Relaxed structures from a DFT study of the reaction O-ZnEt* + H2O → O-Zn(OH)* + C2H6 (co-reactant's ligand exchange; following O-H* + ZnEt2 → O-ZnEt* + C2H6; the grafted Zn is bonded to one O and one OH of the surface) on hydroxylated monoclinic HfO2(-111), with 2.3 terminal OH and 2.3 bridging OH per nm²

They can include metastable forms and reference structures, such as a clean host or a free molecule. Learned potentials proposed many of the starting structures, and made any amorphous part.

A slab (H12Hf36O79Zn), relaxed in r2SCAN+rVV10 with the first 45 atoms held:
128
Lattice="11.8704 0 0 -4.9449 11.0328 0 0 0 27.5" pbc="T T F"
H 5.751 0.775 6.004
H 0.148 4.439 6
H 6.411 8.122 6.001
O 6.536 0.742 6.556
O 0.933 4.409 6.553
O 7.196 8.091 6.554
H 7.313 2.317 6.789
H 1.708 5.995 6.787
H -3.897 9.674 6.787
O 7.827 3.063 7.194
O 2.221 6.74 7.193
O -3.384 10.418 7.194
O 10.59 0.437 7.717
O 4.985 4.115 7.717
O -0.62 7.793 7.717
O 4.18 0.523 7.891
O -1.425 4.201 7.891
O 4.84 7.878 7.891
O 1.743 1.992 8.309
Hf 9.5 2.307 8.263
O 8.008 5.67 8.308
Hf 3.895 5.984 8.263
O 2.403 9.348 8.307
Hf -1.71 9.662 8.263
Hf 6.26 0.164 8.485
O 8.253 0.694 8.528
Hf 3.756 2.563 8.468
Hf 0.655 3.841 8.484
O 2.648 4.372 8.528
Hf -1.849 6.241 8.467
Hf 6.92 7.519 8.484
O -2.957 8.05 8.527
Hf 4.416 9.918 8.467
Hf 0.508 0.409 8.787
Hf 6.774 4.087 8.787
Hf 1.168 7.764 8.787
O 5.817 2.116 9.188
O 0.213 5.793 9.187
O 6.478 9.47 9.187
O -0.556 2.245 9.378
O 5.71 5.923 9.378
O 0.104 9.6 9.378
O 8.502 3.201 9.728
O 2.897 6.879 9.728
O -2.708 10.556 9.728
O 3.698 2.769 10.431
O -1.903 6.449 10.433
O 4.365 10.123 10.436
O 6.614 0.142 10.789
O 1.008 3.827 10.783
O 7.277 7.521 10.795
O 0.205 0.291 10.942
O 6.468 3.982 10.944
O 0.863 7.654 10.937
Hf 5.494 1.98 11.292
Hf -0.111 5.653 11.291
Hf 6.15 9.329 11.292
Hf -0.27 2.277 11.545
Hf 0.386 9.628 11.544
O 4.222 0.411 11.602
O -1.38 4.09 11.608
Hf 6 5.964 11.581
O 4.881 7.768 11.594
O 9.631 1.673 11.688
O 4.026 5.359 11.697
O -1.599 9.037 11.681
Hf -2.696 10.856 11.743
Hf 8.508 3.506 11.759
Hf 2.914 7.171 11.757
Hf 8.361 0.118 11.98
Hf 2.755 3.797 11.978
Hf -2.853 7.46 11.99
O 1.769 1.793 12.345
O 8.042 5.484 12.344
O 2.426 9.143 12.355
O 7.236 1.955 12.489
O 1.634 5.633 12.499
O -3.988 9.31 12.555
O 4.537 2.99 12.836
O -1.056 6.68 12.841
O 5.213 10.308 12.87
O -0.277 2.542 13.571
O 5.999 6.28 13.6
O 0.363 9.88 13.575
O 8.815 3.51 13.919
O -2.385 10.89 13.907
O 3.203 7.201 13.956
O 8.024 0.001 14.056
O 2.415 3.652 14.071
O -3.161 7.363 14.101
Hf 1.475 1.701 14.501
Hf 7.704 5.38 14.545
Hf 2.125 9.036 14.497
O 5.598 1.375 14.725
O -0.003 5.063 14.712
Hf -3.578 9.324 14.748
Hf 7.594 1.927 14.786
Hf 4.494 3.198 14.798
Hf 1.982 5.601 14.794
Hf -1.104 6.873 14.801
Hf 5.152 10.59 14.817
O 6.496 3.74 14.947
O 0.255 0.112 14.951
Hf -1.263 3.475 15.03
O 0.893 7.451 15.007
Hf -0.585 10.835 15.041
O 6.313 8.775 15.05
Hf 4.969 7.089 15.191
O 9.669 1.56 15.418
O 4.044 5.196 15.385
O -1.572 8.933 15.435
O 3.888 9.091 15.533
O 3.265 1.657 15.575
O -2.313 5.335 15.57
O 0.423 2.717 16.095
O 6.762 6.265 16.056
O 1.076 10.07 16.103
H 0.936 3.465 16.5
H 1.598 10.822 16.492
O 7.299 1.342 16.72
O 1.693 5.042 16.729
O -3.694 9.1 16.944
Zn 6.838 7.82 17.143
H 8.092 1.315 17.262
H 2.482 5.027 17.278
H -2.803 8.907 17.255
O 4.966 7.502 17.369
H 4.397 8.261 17.537
